Calculated properties

compound	space group	theory	result
CeEuAu2	P21/m, no. 11	r²SCAN	N_5d(E_F) of Ce in states/(eV·Ce atom) 1.09; N_4f(E_F) of Ce in states/(eV·Ce atom) 0.40; N_5d(E_F) of Eu in states/(eV·Eu atom) 0.67; N_4f(E_F) of Eu in states/(eV·Eu atom) 0.53; N_5d(E_F) of Au in states/(eV·Au atom) 0.045
SrCu2ZnAl	Imm2, no. 44	r²SCAN	N_4d(E_F) of Sr in states/(eV·Sr atom) 0.47; N_3d(E_F) of Cu in states/(eV·Cu atom) 0.092; N_3d(E_F) of Zn in states/(eV·Zn atom) 0.010; N_3p(E_F) of Al in states/(eV·Al atom) 0.67
Yb2Ni7	R-3m, no. 166	r²SCAN	N_5d(E_F) of Yb in states/(eV·Yb atom) 0.26; N_4f(E_F) of Yb in states/(eV·Yb atom) 3.80; N_3d(E_F) of Ni in states/(eV·Ni atom) 0.86
ScPdAgZn	F-43m, no. 216	r²SCAN	N_3d(E_F) of Sc in states/(eV·Sc atom) 0.96; N_4d(E_F) of Pd in states/(eV·Pd atom) 0.17; N_4d(E_F) of Ag in states/(eV·Ag atom) 0.054; N_3d(E_F) of Zn in states/(eV·Zn atom) 0.006
Ti7In3	C2/m, no. 12	r²SCAN	N_3d(E_F) of Ti in states/(eV·Ti atom) 0.74; N_5s(E_F) of In in states/(eV·In atom) 0.014; N_5p(E_F) of In in states/(eV·In atom) 0.19
BaCa3Pt	I4mm, no. 107	r2SCAN+rVV10	N_5d(E_F) of Ba in states/(eV·Ba atom) 0.73; N_3d(E_F) of Ca in states/(eV·Ca atom) 0.25; N_5d(E_F) of Pt in states/(eV·Pt atom) 0.034
Hf2Pd9Sb	P4/mmm, no. 123	r²SCAN	N_5d(E_F) of Hf in states/(eV·Hf atom) 0.21; N_4d(E_F) of Pd in states/(eV·Pd atom) 0.16; N_5s(E_F) of Sb in states/(eV·Sb atom) 0.021; N_5p(E_F) of Sb in states/(eV·Sb atom) 1.00
Fe5Pd5Pt2	C2/m, no. 12	r²SCAN	N_3d(E_F) of Fe in states/(eV·Fe atom) 0.64; N_4d(E_F) of Pd in states/(eV·Pd atom) 0.34; N_5d(E_F) of Pt in states/(eV·Pt atom) 0.29